First-principles data

At the r²SCAN+rVV10 level, an M-phase (P21/c) Hf0.5Zr0.5O2 (-111) film with 6 layers of metal ions and vacuum on both sides (Hf and Zr in alternate planes, bare, 2 In on Hf sites and 1 O vacancy per 44 Å² cell, dopants in the second cation layer) (remark: not checked against measurements; includes a move of the O vacancy to the surface; the k-mesh can miss a band edge) shows an ionization energy of the surface near the dopants of 6.07 eV, an ionisation energy of the far face of 6.82 eV, an electron affinity χ on the dopant side of 2.74 eV, an electron affinity of the far surface of 3.50 eV and a computed band gap (counting any surface states) of 3.32 eV.
At the HISS level, F on O's site in θ-Al2O3 [C2/m] (on the O site with 3 Al neighbours at a mean 1.79 Å, net spin 0 μB at charge +1 and 1 μB at charge 0, in a metastable form at charge +1) (remark: one charge is never the lowest (negative U); this method missed its lab check) shows a donor level (+/0) above E_v of 6.76 eV and a donor ionization energy (+/0) of 1.08 eV.
According to r²SCAN, a P substitutional on N complexed with a vacancy on the N sublattice in wurtzite GaN [P6_3mc] (μ_tot(q = 0) = 1 μB, μ_tot(q = -1) = 0 μB) (remark: such values missed their lab check) has a relaxation energy in charge state 0, from the equilibrium geometry of charge state -1 of 0.65 eV, a Huang–Rhys factor for lattice relaxation after the charge-state change -1 → 0, evaluated in charge state 0 of 22, a 1D effective phonon energy ħΩ, charge 0, 0/-1 CCD of 25 meV, a relaxation energy in charge state -1, from the equilibrium geometry of charge state 0 of 0.63 eV, a Huang–Rhys factor for lattice relaxation after the charge-state change 0 → -1, evaluated in charge state -1 of 19 and a 1D effective phonon energy ħΩ, charge -1, 0/-1 CCD of 28 meV.
At the HSE06-D3(BJ)//r²SCAN+rVV10 level, the etch step (*O)2(*SiCl)SiCl + Cl(g) → (*O)(*SiCl)SiCl2 + *O• (Cl• breaking the Si-O back bond, from the Si side; O inserted in two of its back bonds) on silicon (100)-(2×1) with a single chlorine on each dimer atom (periodic surface cell, 1.18 nm² in area) (remark: not checked against measurements; other bonds change too; without the halogen atom's spin-orbit coupling) shows a reaction energy relative to the separated reactants of -1.88 eV.
At the GGA-PBEsol level, an isolated N atom on a single WS2 layer (remark: the same calculation in r2SCAN+rVV10 missed its lab check on barriers; the adatom is metastable, as it's lower once it enters or rearranges the surface; it may sink or react before it hops; the saddle lies beneath the surface) shows a surface migration energy by the hopping mechanism, easiest direction of 1.404 eV.
According to HSE06 on r²SCAN geometries, an O atom (bonded to 3 Ga; 3.41 Å from the defect) at an O vacancy (charge +2; the missing O was bonded to 3 Ga; nearest metals Ga at 2.4 Å, Ga at 2.5 Å, Ga at 2.7 Å, Ga at 3.1 Å and Ga at 3.7 Å) in a-Ga2O3 (remark: such values missed their lab check; a learned potential made the glass; includes a lasting rearrangement of the glass) has a C_Q (e²qQ/h) of ¹⁷O of -5.12 MHz.
According to PBE0-D3(BJ)//ωB97X-D3(BJ), the ligand redistribution TiHF3(g) + AlH3(g) → TiH2F2(g) + AlH2F(g) (remark: not checked against measurements) has a ΔH of reaction at 298 K of 34.3 kJ mol⁻¹.
At the LDA on PBEsol geometries level, random substitution of nickel by rhodium in nickel silicide (NiSi) [Pnma] (Ni-site fraction 24%, overall site fraction 12.0/100) (remark: a cell changed shape, which a film might not allow) shows a Fermi-level DOS per atom of 0.27 states/(eV atom).
At the r²SCAN-D4//ωB97X-D3(BJ) level, the gas-phase dissociative electron attachment e⁻ + Mn(OH)(acac) → Mn(acac)⁻ + OH (acac: acetylacetonato) (remark: not checked against measurements) shows an E_th (thermochemical, 0 K) of 3.95 eV.
At the r²SCAN+rVV10 level, the band of the antisymmetric C-H stretch of CH3 bonded to Si (2 modes per cell) at the reacting site before the step Cl* + SiMe3* → SiMe3Cl (earlier: SiMe3Cl dissociates at its bond to Cl) on uncovered (110) face of molybdenum (computational cell 1.1 nm² in area) (remark: such values missed their lab check in r2SCAN+rVV10) shows an intensity-weighted band centre (harmonic) of 3084 cm⁻¹, an anharmonic vibrational frequency in the Morse approximation of 2955 cm⁻¹ and a harmonic frequency with H replaced by D of 2280 cm⁻¹.
At the r²SCAN ΔSCF on r²SCAN+rVV10 geometries level, a C atom (in C4H10Ga; bonded to 3 H and C; one of 2 alike) of reacted GaEt3 (split into C4H10Ga (on Al and N) and C2H5 (on Al)) on clean AlN(10-10) (adsorbate coverage of 1.08 per nm²) (remark: not checked against measurements; other products may be lower) shows a C 1s binding energy shift relative to C bonded to 3 H and C in gas-phase GaEt3 of 0.07 eV, an initial-state part of the C 1s shift (relative to C bonded to 3 H and C in gaseous GaEt3) of 1.59 eV and a screening part of the C 1s XPS binding-energy shift relative to C bonded to 3 H and one C in gas-phase TEGa of -1.52 eV.
According to r²SCAN on HSE06 geometries, a F substitutional on O complexed with a La substitutional on Hf in ordered Hf0.5Zr0.5O2 [Pc] (polar orthorhombic phase, Hf and Zr in alternate (001) planes, charge +1, spin 1/2, on the O site with 1 Hf and 2 Zr at a mean 2.11 Å, about C1 symmetry, nucleus: F with 2 Zr at 2.12 to 2.21 Å and 1 La at 2.45 Å, part of the defect, 3.41 Å from the atom with the most spin) (remark: a lower, rearranged state exists) has an integrated spin magnetization in the atom's Voronoi volume of 0.000 electrons.
According to r²SCAN, Ti_Al at the RhAl(110)/α-quartz SiO2(0001) coincidence interface with O-terminated SiO2 (minimum-energy site, areal solute density 1/1.25 nm⁻², commensurate 10:6 surface cells, θ = 0°, ε(SiO2) = 0.9%, -1.1%) (remark: an idealized interface, with no sites tried inside the SiO2; the partner has distorted) has a distance from the Ti solute to the nearest O atom of 1.83 Å, a distance from the Ti solute to the nearest Rh atom of 2.48 Å, a Ti solute charge from Bader analysis of 1.69 e and an atomic volume of the Ti solute (Voronoi) of 14.1 Å³.
According to HSE06 on r²SCAN geometries, an H atom (of a hydroxyl; nearest O at 0.971 and 2.30 Å; its O has Ga at 1.93 Å (which has 5 O), In at 2.25 Å (6 O)) at interstitial H (charge +1; as a hydroxyl; nearest metals Ga at 2.3 Å, Ga at 2.6 Å, In at 2.7 Å, Zn at 3.2 Å and In at 3.2 Å) in a-InGaZnO (In:Ga:Zn = 4:1:1) (remark: such values missed their lab check, which had only other elements; a learned potential made the glass) has a ²H quadrupole coupling constant C_Q of 0.285 MHz and an EFG tensor asymmetry of 0.08.
According to LAK on r²SCAN geometries, a Zn atom (bonded to 4 O; 2.70 Å from the defect) at an O vacancy holding two H (charge 0; as two H on metals; the missing O was bonded to 2 In and 2 Zn; nearest metals In at 2.2 Å, In at 2.2 Å, Zn at 2.4 Å, Zn at 3.1 Å and Zn at 3.1 Å) in a-InGaZnO (In:Ga:Zn = 2:1:3) (remark: such values missed their lab check; a learned potential made the glass) has a ⁶⁷Zn NQCC (C_Q) of 15.7 MHz.
According to r²SCAN, In on a lattice site complexed with In on a lattice site in Ge-I (at the experimental lattice parameters, charge state 0) (remark: such values missed their lab check; one k-point can split like atoms by about 0.3 eV) has a Ge 2p BE(defective) − BE(pristine), initial state only, 2-atom mean for the lower-valued of 2 kinds of site at 3.2 Å from the defect centre of -0.36 eV, an initial-state Ge 2p core-level binding energy shift relative to the pristine crystal, averaged over 4 atoms at 3.2 Å from the defect center (higher value of 2 inequivalent site types at that distance) of -0.29 eV, an initial-state Ge 2p core-level binding-energy shift relative to the perfect crystal, averaged over 2 atoms 4.3 Å from the defect center of -0.08 eV, an initial-state Ge 2p core-level binding-energy shift relative to the perfect crystal, averaged over 4 atoms 5.0 Å from the defect center of 0.07 eV and an initial-state Ge 2p core-level binding-energy shift relative to the perfect crystal, averaged over 2 atoms 5.1 Å from the defect center of 0.00 eV.
According to GGA-PBEsol, a 4-atom Re cluster on bare ZrN(100) (lowest form found, unreacted with the surface) (remark: the same calculation in r2SCAN+rVV10 missed its lab check) has a binding energy per atom relative to isolated adatoms (positive = bound) of 1.70 eV, a binding energy of one atom to the rest of the adsorbed cluster, relative to an isolated adatom (positive if bound) of 3.23 eV, a formation energy per metal atom (reference: bulk metal) of 2.26 eV, a mean adsorption energy per atom relative to free atoms (positive = exothermic) of 6.53 eV and a dissociation energy into adsorbed 2-atom and 2-atom clusters of 3.50 eV.
At the r²SCAN level, an O atom (bonded to 1 Ga and 3 Zn; 2.80 Å from the defect) at an O vacancy holding one H (charge -1; as H on metal; the missing O was bonded to 2 Ga and 1 Zn; nearest metals Ga at 1.6 Å, Zn at 2.0 Å, Ga at 2.9 Å, Zn at 3.0 Å and Zn at 3.3 Å) in a-Ga-Zn-O (cation ratio Ga:Zn = 1:5) (remark: not checked against measurements; a learned potential made the glass; metals trap two of the electrons, and in HSE06 such forms are almost never as stable as charge +1; without the cell's charged background, about 0.2 eV higher per unit of positive charge; with the core hole its sign may differ) shows an initial-state contribution to the O 1s binding energy shift from the average over O atoms in the defect-free film of 0.52 eV and a ΔE_B(O 1s, initial state) with respect to the same site in the defect-free cell of 0.10 eV.
At the rev-vdW-DF2 level, the surface reaction CH3CH2CH* → CH3CH2C* + H* over θ-CuAl2(101) (Al/Cu termination) (remark: not checked against measurements) shows a reaction energy at infinite separation of the adsorbed species of 0.41 eV.
According to PBE0-D3(BJ)/SMD//B3LYP-D4, H3O⁺-assisted hydrolysis of Ge(OH)3–OGe(OH)3 (a cluster mimicking GeO2) at the Ge–O bond in water (associative pathway, 4 additional explicit waters, etchant concentration 1 mol/L) (remark: this method missed its lab check; probably too high, as the hydronium must stay beside the bond) has a Gibbs free energy of the reactant complex relative to the separated reactants at 25 °C of 9.4 kJ mol⁻¹, a ΔG‡(TS1) vs. separated reactants (Ge–O formation, 25 °C) of 38.7 kJ mol⁻¹, a G_rel of the 1st intermediate (adduct, T = 25 °C, referenced to separated reactants) of 31.9 kJ mol⁻¹, a Gibbs free energy change from the separated reactants to the second intermediate, an adduct, at 25 °C of 38.2 kJ mol⁻¹, a relative free energy ΔG of the adduct INT3 at 25 °C with the separated reactants as reference of 42.7 kJ mol⁻¹ and a Gibbs free energy of the fourth transition state (Ge-O bond cleavage) relative to the separated reactants at 25 °C of 44.3 kJ mol⁻¹.
According to DD-RSH-CAM, a Fe substitutional on Hf in monoclinic HfO2 [P2_1/c] (remark: this method missed its lab check on levels) has a zero-phonon line energy E_ZPL for capture of a hole by the defect with charge -2 of 4.58 eV, a reorganization energy for hole capture by the q = -2 defect of 1.08 eV, a mean phonon energy E_ph for capture of a hole by the -2 charge state of 73 meV, a S (Huang–Rhys, lower bound) for h⁺ capture at q = -2 of 14.8, a classical activation energy for non-radiative capture of a hole by the defect with charge -2 of 2.81 eV and an emission peak energy for radiative hole capture in charge state -2 of 3.49 eV.
At the r²SCAN level, an As dangling bond (backed by one Al, one Ga and one In) with added Br near the interface of Al2O3 on As-terminated In0.5Ga0.5As(001) (depth 0.8 Å in In0.5Ga0.5As from interface 2, between its lower As-terminated (001) face and Al2O3) (remark: one site in one model; the defect moves or rebonds away from this site; the site was built around H, so may be tight; a lower structure may be missing; the passivant doesn't stay bonded at the defect; includes a wider rearrangement of the stack; not checked against measurements) shows a final-minus-initial energy of the passivation reaction, exchanging atoms with molecular Br2, at E_F = E_v + E_g/2 of In0.5Ga0.5As of -1.03 eV and a passivation ΔE (exothermic negative) for reaction with HBr giving off 1/2 H2, Fermi level at gap center of In0.5Ga0.5As of -0.49 eV.
At the binary-encounter-Bethe (BEB) theory on Hartree-Fock orbitals with an ωB97M-V threshold level, gaseous Zn(MeCp) (name: (methylcyclopentadienyl)zinc) (remark: this method missed its lab check) shows a peak electron-impact TICS of 16.4 Å².
At the r²SCAN+rVV10 level, zinc blende GaN with As on 2.08% of the anion sites (supercell of Ga48N47As, σ_ij = 0 for all components) (remark: the same calculation in HSE06 missed its lab check) shows a computed band gap (counting any defect levels) of 1.85 eV.